Q: What does r²SCAN give for the Σ5 (210)[001] symmetric tilt GB in CsCl-type NiAl with Co on Ni sites (solute coverage 5.45 atoms/nm²) (remark: the solute's site lies off the boundary plane)?
A: The shortest Co–Al interatomic distance is 2.45 Å, the shortest Co–Ni interatomic distance is 2.73 Å, the minimum Co-Co distance is 2.86 Å, the Bader charge qB of the Co impurity is -1.90 e and the change in grain boundary normal expansion with respect to the clean boundary is 0.02 Å.